Calculated properties

With HISS, we obtain for substitutional Cl on the S site in rhombohedral Y4SeS2 [R-3m] (1 in 8) a density of states within about 0.4 eV of the Fermi level of 0.441 states/eV per atom.

Calculations on the (100) tetragonal SrAgIn2Sn surface [I4mm] (9.2 Å film) with r2SCAN (remark: doubtful) yield a density of states within about 0.2 eV of the Fermi level of 0.502 states/eV per atom.

Calculations on Zr substituting for W in W2Rh9Ga [P4/mmm] (1 in 8) with GAM (remark: doubtful: it includes the strain energy of another functional's geometry) yield a substitution energy of -1.6 eV.

With r2SCAN, we obtain for the (100) tetragonal Zr2PtGa2 surface [P4/mbm] (9.7 Å film) a theoretical band gap of 0.0 eV.

With mBJ, we obtain for substitutional P on the O site (site 3 of 4) in triclinic Li6Nb2O7 [P-1] (14.3% P) a theoretical widest gap near the Fermi level of 1.349 eV and a theoretical gap between filled and empty levels of 0.000 eV.

With r²SCAN+rVV10, we obtain for substitutional S on the Se site (site 3 of 3) in trigonal SbSe [P-3m1] (1 in 24) a substitution energy of -0.1 eV.

Calculations on the (10-10) surface of Pb5CdS6 [P-3m1] (3.6 Å film) with r²SCAN+rVV10+SOC (remark: doubtful: it includes the strain energy of another functional's geometry) yield a surface energy of 0.5 J/m2.

Calculations on substitutional Cd on the Mn site in cubic CrMnFeGa [F-43m] (1 in 8) with r2SCAN (remark: doubtful) yield a density of states within about 0.4 eV of the Fermi level of 1.058 states/eV per atom, a spin polarisation near the Fermi level of -41.52 %, a net spin moment of the cell of 15.01 μB and a largest spin moment on one atom of 2.794 μB.

Calculations on tetragonal Sc4BiTeSe2 [I-4m2] with LDA (remark: doubtful: it includes the strain energy of another functional's geometry) yield an energy of mixing from Sc4BiTe3 and Sc4BiSe3 in the I4/mmm structure of 11.34 meV/atom.

Calculations on the (311) surface of PtAg3 [Pm-3m] (6.0 Å film) with optB88-vdW yield a work function of 4.6 eV.

Calculations on the neutral Zn self-interstitial in tetragonal Ba4Zn4N [I4/mmm] (36-atom cell) with r2SCAN yield a largest shift of a host atom of 0.893 Å.

With PBEsol, we obtain for a neutral La vacancy in La2Cr2C3 [C2/m] (28-atom cell) a density of states within about 0.4 eV of the Fermi level of 0.597 states/eV per atom.